DFT results

RhInBi [Fmmm] was studied in r2SCAN meta-GGA, where its ΔE_f equals -0.20 eV atom⁻¹.
Within r2SCAN meta-GGA, Ti3AgAu2Al3 [Cmcm] is found to have a ΔE_f of -0.43 eV atom⁻¹.
Ag11MnGeAs3Se16 [Cm] was studied in r2SCAN+rVV10, where its ΔE_f equals -0.15 eV atom⁻¹.
Cu3Ga5As2S6 [I-43m] (spin-paired calculation) was studied in r2SCAN meta-GGA, where its ΔE_f equals -0.64 eV atom⁻¹.
Within r2SCAN meta-GGA, fergusonite LuTaO4 [C2/c] is found to have a ΔE_f of -3.52 eV atom⁻¹.
Cr2AlB2 MAB phase was studied in r2SCAN meta-GGA, where its ΔE_f equals -0.39 eV atom⁻¹.
Mg23SnN16 [P1] was studied in r2SCANh, where its ΔE_f equals -0.83 eV atom⁻¹.
Rb4Na2Li2SrCa7I24 [P1] was studied in r2SCAN+rVV10, where its ΔE_f equals -1.73 eV atom⁻¹.